With hybrid DFT (HSE06), we obtain for a V_O–F pair near the Al$_{2}$SiO$_{5}$/GaN(0001) heterointerface (interface 2, GaN (000$\bar{1}$) (N face)/amorphous Al$_{2}$SiO$_{5}$, d = 1.1 Å into the Al$_{2}$SiO$_{5}$) (remark: one site in one model; not checked against measurements) a F binding energy (positive if bound) relative to interstitial F 2.7 Å into amorphous Al$_{2}$SiO$_{5}$, Fermi level at the CBM of GaN of 0.34 eV.